| formula | symmetry | system | method | ΔE_mix [meV atom⁻¹] | mixing enthalpy interaction parameter [eV per shared site] | net spin magnetic moment per atom [Bohr magnetons per atom] | density ρ [g cm⁻³] | relative volume of mixing ΔV_mix/V_Vegard [%] |
|---|---|---|---|---|---|---|---|---|
| Pd0.254Cu0.746 | Fm-3m | random alloy | r²SCAN | -65.2 | -0.344 | 0.00 | 9.95 | 1.2 |